Simulation summary

compound; system; method; remark; result
gaseous Si(OMe)2; name: dimethoxosilicon; B2GP-PLYP-D3(BJ)//ωB97X-D3(BJ); not checked against measurements; "vertical ionization energy 9.09 eV; adiabatic ionization energy 8.43 eV"
gaseous Zr(OH); name: hydroxozirconium; CCSD(T)//ωB97X-D3(BJ); not checked against measurements; "vertical ionization energy 6.37 eV; adiabatic ionization energy 6.35 eV; vertical electron affinity 0.31 eV; adiabatic electron affinity 0.43 eV"
gaseous TaO2Cl; name: chlorodioxotantalum; CCSD(T)//ωB97X-D3(BJ); not checked against measurements; "vertical ionization energy 10.87 eV; adiabatic ionization energy 10.55 eV; vertical electron affinity 2.59 eV; adiabatic electron affinity 2.76 eV; anion vertical detachment energy 2.91 eV"
gaseous V(SiH3)3; name: tris(silyl)vanadium; CCSD(T)//ωB97X-D3(BJ); not checked against measurements; "vertical ionization energy 7.23 eV; adiabatic ionization energy (the cation is rearranged) 5.89 eV; vertical electron affinity 1.18 eV; adiabatic electron affinity 2.53 eV; anion vertical detachment energy 3.30 eV"